Calculated properties

| crystal | system | theory | remark | result |
|---|---|---|---|---|
| gaseous B(NMe2)2 | name: bis(dimethylamido)boron | binary-encounter-Bethe (BEB) theory on Hartree-Fock orbitals with an ωB97M-V threshold | this method missed its lab check | maximum total electron ionization cross section σ_max 17.3 Å² |
| gaseous SbOBr3 | name: tribromooxoantimony | binary-encounter-Bethe (BEB) theory on Hartree-Fock orbitals with an ωB97M-V threshold | this method missed its lab check | maximum total electron ionization cross section σ_max 15.8 Å² |
| gaseous In(OH)2 | name: dihydroxoindium | binary-encounter-Bethe (BEB) theory on Hartree-Fock orbitals with an ωB97M-V threshold | this method missed its lab check | maximum total electron ionization cross section σ_max 7.48 Å² |
| gaseous C2H5I | name: iodoethane | binary-encounter-Bethe (BEB) theory on Hartree-Fock orbitals with an ωB97M-V threshold | this method missed its lab check | maximum total electron ionization cross section σ_max 11.1 Å² |
| gaseous AlMe(OtBu) | name: (tert-butoxo)(methyl)aluminium | binary-encounter-Bethe (BEB) theory on Hartree-Fock orbitals with an ωB97M-V threshold | this method missed its lab check | maximum total electron ionization cross section σ_max 18.0 Å² |
| gaseous Al(allyl)2 | name: bis(allyl)aluminium | binary-encounter-Bethe (BEB) theory on Hartree-Fock orbitals with an ωB97M-V threshold | this method missed its lab check | maximum total electron ionization cross section σ_max 18.4 Å² |
| gaseous IrCp(chd) | name: (1,3-cyclohexadiene)(cyclopentadienyl)iridium | binary-encounter-Bethe (BEB) theory on G0W0 levels//ωB97X-D3(BJ) | not checked against measurements | maximum total electron ionization cross section σ_max 36.7 Å²; position of the maximum in the electron ionisation cross-section 69 eV |
| gaseous Co(allyl)(CO)2 | name: (allyl)dicarbonylcobalt | binary-encounter-Bethe (BEB) theory on G0W0 levels//ωB97X-D3(BJ) | not checked against measurements | maximum total electron ionization cross section σ_max 18.5 Å²; position of the maximum in the electron ionisation cross-section 88 eV |
| gaseous HfCl4(C2H4) | name: tetrachloro(ethylene)hafnium | binary-encounter-Bethe (BEB) theory on G0W0 levels//ωB97X-D3(BJ) | not checked against measurements | maximum total electron ionization cross section σ_max 22.9 Å²; position of the maximum in the electron ionisation cross-section 70 eV |
| gaseous Cu(acac)(PH3) | name: (acetylacetonato)(phosphine)copper | binary-encounter-Bethe (BEB) theory on G0W0 levels//ωB97X-D3(BJ) | not checked against measurements | maximum total electron ionization cross section σ_max 25.0 Å²; position of the maximum in the electron ionisation cross-section 83 eV |
| gaseous InHI2 | name: hydridodiiodoindium | binary-encounter-Bethe (BEB) theory on G0W0 levels//ωB97X-D3(BJ) | this method missed its lab check | maximum total electron ionization cross section σ_max 15.6 Å² |
| gaseous GeHI3 | name: triiodogermane | binary-encounter-Bethe (BEB) theory on Hartree-Fock orbitals with an ωB97M-V threshold | this method missed its lab check | maximum total electron ionization cross section σ_max 18.8 Å² |
| gaseous InMe(OtBu) | name: (tert-butoxo)(methyl)indium | binary-encounter-Bethe (BEB) theory on G0W0 levels//ωB97X-D3(BJ) | this method missed its lab check | maximum total electron ionization cross section σ_max 21.9 Å² |
| gaseous TeMeBr | name: bromo(methyl)tellurium | binary-encounter-Bethe (BEB) theory on G0W0 levels//ωB97X-D3(BJ) | this method missed its lab check | maximum total electron ionization cross section σ_max 13.4 Å² |
| gaseous SeH(OSiMe3) | name: hydrido(trimethylsiloxo)selenium | binary-encounter-Bethe (BEB) theory on G0W0 levels//ωB97X-D3(BJ) | this method missed its lab check | maximum total electron ionization cross section σ_max 19.1 Å² |
| gaseous ZrCp2Cl2 | name: dichlorobis(cyclopentadienyl)zirconium | binary-encounter-Bethe (BEB) theory on G0W0 levels//ωB97X-D3(BJ) | not checked against measurements | maximum total electron ionization cross section σ_max 35.5 Å²; position of the maximum in the electron ionisation cross-section 70 eV |
| gaseous CaS | name: calcium monosulfide | binary-encounter-Bethe (BEB) theory on Hartree-Fock orbitals with an ωB97M-V threshold | this method missed its lab check | maximum total electron ionization cross section σ_max 13.1 Å² |
| gaseous GeCl2(py) | name: dichloro(pyridine)germanium | binary-encounter-Bethe (BEB) theory on G0W0 levels//ωB97X-D3(BJ) | this method missed its lab check | maximum total electron ionization cross section σ_max 24.1 Å² |
| gaseous Zr(MeCp)2(OMe) | name: methoxobis(methylcyclopentadienyl)zirconium | binary-encounter-Bethe (BEB) theory on G0W0 levels//ωB97X-D3(BJ) | not checked against measurements | maximum total electron ionization cross section σ_max 41.5 Å²; position of the maximum in the electron ionisation cross-section 70 eV |
| gaseous SiH2(SMe2) | name: (dimethyl sulfide)dihydridosilicon | binary-encounter-Bethe (BEB) theory on Hartree-Fock orbitals with an ωB97M-V threshold | this method missed its lab check | maximum total electron ionization cross section σ_max 14.0 Å² |
| gaseous SeCl(NMe2) | name: chloro(dimethylamido)selenium | binary-encounter-Bethe (BEB) theory on G0W0 levels//ωB97X-D3(BJ) | this method missed its lab check | maximum total electron ionization cross section σ_max 16.2 Å² |
| gaseous CoHCl | name: chlorohydridocobalt | binary-encounter-Bethe (BEB) theory on G0W0 levels//ωB97X-D3(BJ) | not checked against measurements | maximum total electron ionization cross section σ_max 7.24 Å²; position of the maximum in the electron ionisation cross-section 80 eV |
| gaseous CuCp(thf) | name: (cyclopentadienyl)(tetrahydrofuran)copper | binary-encounter-Bethe (BEB) theory on G0W0 levels//ωB97X-D3(BJ) | not checked against measurements | maximum total electron ionization cross section σ_max 29.2 Å²; position of the maximum in the electron ionisation cross-section 81 eV |
| gaseous AlH2Ph | name: dihydrido(phenyl)aluminium | binary-encounter-Bethe (BEB) theory on Hartree-Fock orbitals with an ωB97M-V threshold | this method missed its lab check | maximum total electron ionization cross section σ_max 16.3 Å² |